{"compound": "B diffusion along the Σ5 (210)[001] symmetric tilt grain boundary in fcc Cu", "method": "DFT-PBEsol", "remark": "the same calculation in r2SCAN missed its lab check", "energy penalty for substitutional occupancy by B relative to its most stable state there [eV]": 0.28, "relative energy of interstitial B, referenced to the most stable B state there [eV]": 0.00}
{"compound": "intragranular diffusion of B in bulk Mo", "method": "DFT (r2SCAN)", "remark": "this method missed its lab check", "energy penalty for substitutional occupancy by B relative to its most stable state there [eV]": 0.35, "relative energy of interstitial B, referenced to the most stable B state there [eV]": 0.00}
{"compound": "boron diffusion along the Σ5 (310)[001] symmetric tilt grain boundary in fcc iridium", "method": "DFT-PBEsol", "remark": "the same calculation in r2SCAN missed its lab check", "energy penalty for substitutional occupancy by B relative to its most stable state there [eV]": 1.31, "relative energy of interstitial B, referenced to the most stable B state there [eV]": 0.00}
{"compound": "B diffusion along the Σ7 (321)[-111] symmetric tilt grain boundary in fcc Rh", "method": "DFT (r2SCAN)", "remark": "this method missed its lab check", "energy penalty for substitutional occupancy by B relative to its most stable state there [eV]": 0.93, "relative energy of interstitial B, referenced to the most stable B state there [eV]": 0.00}